Computed values

When the (101) surface of V4MnFe3 (P-4m2) is calculated with r²SCAN, the surface energy γ is 2.4 J/m^2. When ZnWO3 (C2/m) is calculated with r2SCAN+U, the compression modulus is 159 GPa. When Mn14CoGe (Pm-3m) is calculated with r²SCAN, the ρ is 6.48 g/cm^3, the energy relative to competing phases is 57 meV/atom, the cohesive energy is 3.39 eV/atom and the Fermi-level density of states is 0.67 per eV per atom. When Sr3ZrSe5 (Cmcm) is calculated with r²SCAN, the magnetization M is 0.0 μ_B/atom. We ran r²SCAN on ScFe2P (Fm-3m) and found that its formation enthalpy is -0.2 eV/atom. We ran r²SCAN on Mg6Pb2Si (Immm) and found that its shear modulus G is 37 GPa and its Young modulus is 88 GPa. When the (120) facet of enargite-type copper selenophosphate is calculated with r²SCAN, the surface energy γ is 0.2 J/m^2. When A15 V3Pt (Pm-3n) (double counting: fixed, bands: r2scan, kelvin: 600) is calculated with r2SCAN+DMFT at 600 K with a fixed double counting, the magnetic-ion PDOS normalized to the total DOS at the poorer DMFT gap edge (0 when the gap is absent or determined by a wide band) is 0.00 %. We ran PBEsol on Pd2CoSb (Fm-3m) and found that its formation enthalpy is -0.1 eV/atom. We ran r²SCAN on LaIr2O6 (P-31m) and found that its volume per atom is 14 Å3/atom. We ran r²SCAN on the (31-1) facet of BeB10C4 (C2) (remark: may be polar) and found that its surface energy γ is 2.3 J/m^2. When the (101) surface of RbPO3 (C2/c) is calculated with r²SCAN, the surface energy γ is 0.1 J/m^2.